Computed values

Compound & Space group & Case & Method & Calculated direct band gap [eV] \\
\hline
Sr₂BO₃Br & P321 & - & DFT (PBEsol) & 2.690 \\
ZrSnPt₂Se₈ & P1 & ε_biax = +1% in the (001) plane & GW (G₀W₀@r²SCAN) & 1.581 \\